formula; symmetry; method; remark; result
Ru₆Ti₅W; Immm, #71; PET-OMat-S (machine-learned potential); -; wavenumber of the lowest-lying optical phonon at the Brillouin zone centre (negative if imaginary) 112.0 cm-1
Co₃Ru₅; P3m1, #156; PET-OMat-S (machine-learned potential); -; wavenumber of the lowest-lying optical phonon at the Brillouin zone centre (negative if imaginary) 62.46 cm-1
Cs₂F₅OSb; I4mm, #107; SevenNet-0 (machine-learned potential); -; wavenumber of the lowest-lying optical phonon at the Brillouin zone centre (negative if imaginary) 12.54 cm-1
GaIrMgTi; F-43m, #216; MACE-MPA-0+D3(BJ) (machine-learned potential); -; wavenumber of the lowest-lying optical phonon at the Brillouin zone centre (negative if imaginary) 155.0 cm-1
CsORb; R3m, #160; r2SCAN; doubtful: it relaxed to a cell whose proportions differ from the given one's by over 8%; wavenumber of the lowest-lying optical phonon at the Brillouin zone centre (negative if imaginary) 66.91 cm-1
Sc3Zn4Si2; P-62m; PET-OMat-S (machine-learned potential); -; wavenumber of the lowest-lying optical phonon at the Brillouin zone centre (negative if imaginary) 117.9 cm-1
Mg₂Nb₂O₇; C2/m, #12; PBEsol; -; wavenumber of the lowest-lying optical phonon at the Brillouin zone centre (negative if imaginary) 35.47 cm-1
La4SbSe2S; Imma; PBEsol; -; wavenumber of the lowest-lying optical phonon at the Brillouin zone centre (negative if imaginary) 63.34 cm-1
Fe7GaAl4; P-3m1; PBEsol; -; wavenumber of the lowest-lying optical phonon at the Brillouin zone centre (negative if imaginary) 94.43 cm-1
LaPd4Ge2; P42/mnm; PET-OMat-S (machine-learned potential); -; wavenumber of the lowest-lying optical phonon at the Brillouin zone centre (negative if imaginary) 66.18 cm-1
CoNi3Al3; Imm2; MACE-MPA-0 (machine-learned potential); -; wavenumber of the lowest-lying optical phonon at the Brillouin zone centre (negative if imaginary) 87.94 cm-1
Ge₂PdSr₂; C2/m, #12; SevenNet-l3i5 (machine-learned potential); -; wavenumber of the lowest-lying optical phonon at the Brillouin zone centre (negative if imaginary) 37.01 cm-1
Ba₃Ge₄Zn₂; C2/m, #12; PBEsol; -; wavenumber of the lowest-lying optical phonon at the Brillouin zone centre (negative if imaginary) 43.91 cm-1
O₄OsRb₂; I-42m, #121; PBEsol; -; "wavenumber of the lowest-lying optical phonon at the Brillouin zone centre (negative if imaginary) 61.23 cm-1; ⟨ε∞⟩ 2.496; directionally averaged long-wavelength refractive index 1.580"
Ag₃Br₂Cl₂; P-1, #2; MACE-MPA-0 (machine-learned potential); -; wavenumber of the lowest-lying optical phonon at the Brillouin zone centre (negative if imaginary) 27.50 cm-1
Ag₈Pt; I4/mmm, #139; PBEsol; -; wavenumber of the lowest-lying optical phonon at the Brillouin zone centre (negative if imaginary) 94.79 cm-1
BaFeIO₆; P312, #149; PET-OMat-S+D3(BJ) (machine-learned potential); not the ground state; wavenumber of the lowest-lying optical phonon at the Brillouin zone centre (negative if imaginary) 93.05 cm-1
As₂CuMn₂O₈; P-1, #2; PET-OMat-S (machine-learned potential); -; wavenumber of the lowest-lying optical phonon at the Brillouin zone centre (negative if imaginary) 68.99 cm-1
AgMg₂Ni; P4/mmm, #123; PET-OMat-S (machine-learned potential); -; wavenumber of the lowest-lying optical phonon at the Brillouin zone centre (negative if imaginary) 107.9 cm-1
AgS₄SrTa; P2₁/m, #11; PBEsol; -; wavenumber of the lowest-lying optical phonon at the Brillouin zone centre (negative if imaginary) -44.24 cm-1
Rh₈W; I4/mmm, #139; PET-OMAD-S (machine-learned potential); -; wavenumber of the lowest-lying optical phonon at the Brillouin zone centre (negative if imaginary) 134.8 cm-1
SrLaSi4; I-4m2; PBEsol; -; wavenumber of the lowest-lying optical phonon at the Brillouin zone centre (negative if imaginary) 119.9 cm-1
Pd4Au2Cu5; C2/m; PET-OMat-S (machine-learned potential); -; wavenumber of the lowest-lying optical phonon at the Brillouin zone centre (negative if imaginary) 70.68 cm-1
trinickel boride (Ni₃B); I-4, #82; SevenNet-0 (machine-learned potential); -; wavenumber of the lowest-lying optical phonon at the Brillouin zone centre (negative if imaginary) 74.19 cm-1